DFT results

## C18H8B2N4S4 (P-1)
r²SCAN+rVV10 results
elastic constant (C11): 20.0 GPa
elastic constant (C12): 11.2 GPa
elastic constant (C13): 5.4 GPa
elastic constant (C22): 35.0 GPa
elastic constant (C23): 11.4 GPa
elastic constant (C33): 22.3 GPa

## TiOsGe (Ima2)
r²SCAN results
mean Bader charge (Ti): 1.47 e
mean Bader charge (Os): -1.01 e
mean Bader charge (Ge): -0.47 e

## BaMoON2 (C2221)
r²SCAN results
bulk over shear modulus: 1.80
longitudinal sound speed: 5.61 km/s
transverse sound speed: 3.17 km/s
mean sound speed: 3.53 km/s
Debye temperature: 432 K
minimum lattice thermal conductivity: 1.1 W/(m K)

## CaPd6Bi6 (Immm)
r²SCAN results
states at the Fermi level per eV per atom of its element (Ca 3d): 0.46
states at the Fermi level per eV per atom of its element (Pd 4d): 0.36
states at the Fermi level per eV per atom of its element (Bi 6s): 0.068
states at the Fermi level per eV per atom of its element (Bi 6p): 0.53

## Lu2Ta2O7Cl2 (C2/m)
r²SCAN results
r2SCAN gap without the coupling: 3.59 eV

## Ba2FeV2O9 (P21/m)
r²SCAN+U shifted to the HSE06 gap results
refractive index at 589 nm (perpendicular to the bc plane): 2.18
refractive index at 589 nm (along c): 2.29
refractive index at 589 nm (along b): 2.49

## Li4CoSiO6 (C2)
r²SCAN + SOC results
orbital moments (spins along [4 0 −3], Co): -0.001 μB
orbital moments (spins along b, Co): 0.046 μB

## Cs2CaPuI6 (Fm-3m)
r²SCAN+rVV10 results
effective density of valence states at 300 K: 8.6e+20 per cm³
distance to the next valence band of its spin: 0.00 eV

## Pd6Sn2S (P-62m)
r²SCAN results
absorption of a small sphere in water (400 to 700 nm): 20 μm²/μm³
absorption of a small sphere in water (700 to 1350 nm): 4.7 μm²/μm³

## BaPtSn2 (R-3m)
r²SCAN results
mean interband ε2 from 800 to 2500 nm: 16

## K2Ca4Si8O21 (P-1)
r²SCAN results
energy of formation: -3.11 eV per atom

## Y2Hf3Si4 (P21/c)
r²SCAN results
mean Bader charge (Y): 1.57 e
mean Bader charge (Hf): 1.24 e
mean Bader charge (Si): -1.72 e

## Rb2PtI4 (I4/mmm)
r²SCAN + SOC results
valence spin splitting: 0.00 meV
valence spin splitting coefficient α: 0.00 eV Å
conduction spin splitting: 0.00 meV
conduction spin splitting coefficient α: 0.00 eV Å

## C14H13NO5 (P-1)
r²SCAN+rVV10 results
mean Bader basin volume (C): 8.5 Å³
mean Bader basin volume (H): 6.3 Å³
mean Bader basin volume (O): 16.4 Å³
mean Bader basin volume (N): 11.6 Å³

## Mn2MoAl (P4/mmm)
r²SCAN results
mean Bader charge (Mn): -0.08 e
mean Bader charge (Mo): -0.21 e
mean Bader charge (Al): 0.37 e

## Tl2LaPuSe4 (P2/m)
r²SCAN+rVV10 results
mean electron mass: 24.00 electron masses